formula; symmetry; case; functional; remark; result
orthorhombic hafnium oxide; Pca2₁, #29; defect pair of Mg on the Hf site and N on the O site, charge +2, at a 3-fold site of O, C1 symmetry, local vibrational mode: the 2nd highest of 2, an asymmetric O-N-O stretch; PBEsol at r2SCAN's lattice; its lab check passed, but had no case like this; harmonic wavenumber 932 cm-1
(0001) face of beta-Si₃N₄ carrying 6.0 NH₂ sites and 6.0 NH sites per nm²; -; "band of the N-H stretch of weakly hydrogen-bonded NH2 bonded to Hf and Si (the higher in wavenumber of 2 such; one mode per cell) at the reacting site after the step N-H* + HfBr4 → N-HfBr3* + HBr, 1.5 nm² per periodic cell"; r2SCAN+rVV10; "such values missed their lab check in r2SCAN+rVV10; the product may have lower forms"; "harmonic wavenumber 3518 cm-1; harmonic wavenumber with D in place of H 2576 cm-1"
Q³ α-cristobalite SiO₂(101) surface (4.9 SiOH nm⁻²); -; "band of the Si-O stretch of OH bonded to Si (mixed with the motion of the slab's own bonds; 2 modes per cell) at the reacting site before the step O-HfCl3* + NH3 → O-HfCl2(NH2)* + HCl (earlier: HfCl4 binds at O-H and loses Cl as HCl), 1.6 nm² per periodic cell"; rev-vdW-DF2; such values missed their lab check in r2SCAN+rVV10; harmonic wavenumber (intensity-weighted mean) 957 cm-1
H-terminated Si(100)-(2×1) (one H per dimer atom); -; "band of the rock of CH3 bonded to N (the 2nd highest in wavenumber of 3 such; one mode per cell) at the reacting site after the step Si-H* + Mo(NtBu)2(NMe2)2 → Si-Mo(NtBu)2(NMe2)* + HNMe2, 1.2 nm² per periodic cell"; r2SCAN+rVV10; the product may have lower forms; "harmonic wavenumber 1137 cm-1; harmonic wavenumber with D in place of H 919 cm-1"
pristine Ru(0001) slab; -; band of the scissor of CH2 bonded to C and three Ru (one mode per cell) at the reacting site before the step Et* → CH2=CH2* + H* (earlier: Et is adsorbed alone), 1.0 nm² per periodic cell; rev-vdW-DF2; such values missed their lab check in r2SCAN+rVV10; harmonic wavenumber 1156 cm-1
hydroxyl-covered (0001) face of alpha-Al₂O₃ with 15.3 bridged OH groups/nm²; -; "loss peak (mostly the O-H stretch of OH bonded to two Al; the higher in wavenumber of 2 such) in the infrared difference spectrum (after less before, reacting groups only, field normal to the surface, 20 cm-1 line width) of the step O-H* + SiPh(OMe)3 → O-SiPh(OMe)2* + MeOH, 1.4 nm² per periodic cell"; r2SCAN+rVV10; "such values missed their lab check in r2SCAN+rVV10; the product may have lower forms"; harmonic wavenumber 3865 cm-1
OH-terminated amorphous InGaZnO₄ (6.9 OH nm⁻²); -; "band of the symmetric Si-O stretch of O bonded to Ga and Si (mixed with the Ga-O stretch of O bonded to Ga and Si; one mode per cell) at the reacting site after the step O-H* + O-Si(SiCl3)Cl2* → (O)2Si(SiCl3)Cl* + HCl (earlier: Si2Cl6 binds at O-H and loses Cl as HCl; SiCl3 = trichlorosilyl), 1.2 nm² per periodic cell"; rev-vdW-DF2; "such values missed their lab check in r2SCAN+rVV10; one small patch, and a learned potential made the glass; the product may have lower forms"; harmonic wavenumber 900 cm-1
3C-gallium phosphide; -; defect pair of Cd on the Ga site and O on the P site, charge 0, C3v symmetry, local vibrational mode: the only one, in a phonon gap; RPBE at r2SCAN's lattice; its lab check passed, but had no case like this; harmonic wavenumber (64-site cell, one k-point) 283 cm-1